First-principles data

neutral loss of NiPr2 on electron ionization of gaseous TaCl4(NiPr2) (products: TaCl4⁺ + NiPr2 + 2 e⁻) / r²SCAN-D4//ωB97X-D3(BJ) (remark: not checked against measurements) / thermochemical threshold energy at 0 K 10.16 eV
amorphous multicomponent oxide with In, Ga and Zn cations in a mole ratio of 3:2:1, O atom (bonded to 1 In and 2 Ga; 2.70 Å from the defect) at an O vacancy holding two H (charge +2; as one H on metal and a hydroxyl; the missing O was bonded to 2 In and 2 Ga; nearest metals Ga at 1.7 Å, In at 2.3 Å, In at 2.4 Å, Ga at 2.6 Å and In at 3.5 Å) / LAK on r²SCAN geometries (remark: such values missed their lab check; a learned potential made the glass) / quadrupole coupling C_Q of ¹⁷O 3.85 MHz
dissociation of Co(CH2CHCH2)(CO)3* into Co(CH2CHCH)(CO)3* and H* on the Si-terminated CoSi2(111) surface precovered with 16.1 Si atoms/nm², 1.49 nm² cell / RPBE//rev-vdW-DF2 (remark: the barrier may be too low, as DFT didn't follow the whole path) / activation barrier from the adsorbed reactant 0.70 eV / energy of the transition state relative to the gas-phase reactant 0.65 eV
hafnium oxide (HfO2) in Pca21, Al-N pair (Al_Hf–N_O), charge +1, spin 1/2, on the O site with 3 Hf at a mean 2.10 Å, about C1 symmetry, nucleus: Al with 4 O at 1.81 to 2.02 Å and 1 N at 1.93 Å, part of the defect, 1.93 Å from the atom with the most spin / HSE (remark: the electron may be partly the host's own; the isotropic part lacks core polarization) / isotropic ²⁷Al hyperfine coupling a -33.8 MHz / axial ²⁷Al hyperfine coupling b (A∥ = a + 2b) 0.72 MHz
amorphous oxide of In and Zn in the atomic ratio 5:1, In atom (bonded to 5 O at 2.06 to 2.30 Å) (the lower in coupling of 2 such), defect-free, quenched sample 5 / r²SCAN (remark: such values missed their lab check, which had only other elements; a learned potential made the glass) / quadrupole coupling C_Q of ¹¹⁵In -230 MHz / field-gradient asymmetry η 0.55
amorphous multicomponent oxide with In, Ga and Zn cations in a mole ratio of 2:3:1, O atom (bonded to 3 In and 1 Zn; 2.91 Å from the defect) at an O vacancy holding two H (charge +2; as one H on metal and a hydroxyl; the missing O was bonded to 1 In and 2 Ga; nearest metals Ga at 1.9 Å, In at 2.1 Å, Ga at 2.5 Å, In at 3.1 Å and Ga at 3.5 Å) / r²SCAN (remark: not checked against measurements; a learned potential made the glass; without the cell's charged background, about 0.2 eV higher per unit of positive charge; with the core hole its sign may differ) / initial-state O 1s binding-energy shift (relative to its element's mean in the defect-free film) 0.41 eV / initial-state O 1s binding-energy shift (relative to the same atom without the defect) 0.30 eV
gas-phase proton-transfer reaction Co(CH2CHCH2)(CO)3 + HI → CoI(CO)3 + CH3CHCH2 / ωB97M-V//ωB97X-D3(BJ) / Eckart tunneling factor at the highest transition state (100 °C, singlet path) 2.1 / Eckart tunneling factor at the highest transition state (200 °C, singlet path) 1.6 / Eckart tunneling factor at the highest transition state (300 °C, singlet path) 1.3 / Eckart tunneling factor at the highest transition state (400 °C, singlet path) 1.2
Rh in Fm-3m, N adatom on the (111) surface, unreconstructed, with the B step (close-packed, with a triangular microfacet), on the vicinal (332) surface with terraces 12.3 Å wide, one N per 8.0 Å of step, with N at the step, in an hcp hollow, bonded to 1 Rh of the step's edge and 2 Rh of the terrace / r²SCAN+rVV10 on rescaled PBEsol geometries (remark: not checked against measurements; run without spin, though the metal is nearly magnetic) / energy relative to its best terrace site 0.10 eV